## Ni<sub>6</sub>Sc<sub>2</sub>B [Fm-3m, No. 225], (111) face, film thickness 8.6 Å
PET-OMat-S (machine-learned potential) results
surface energy per unit area: 1.7 J/m^2

## Sb<sub>6</sub>STe<sub>8</sub> [Cm, No. 8], 2D form, 1L
PET-OMAD-S+D3(BJ) (machine-learned potential) results
formation energy from the elements: 0.0 eV atom⁻¹

## Li2SrSnSe4 [I-42m], neutral Li interstitial, 32-atom cell
GGA-PBEsol results
computed largest spacing between adjacent energy levels near the Fermi level: 1.410 eV
computed energy gap between occupied and unoccupied states: 0.000 eV

## W2ZrMoS8 [Pmm2]
GFN1-xTB (tight binding) results
remark: doubtful: it relaxed to a cell whose proportions differ from the given one's by over 8%
average volume per atom: 18 Å³ per atom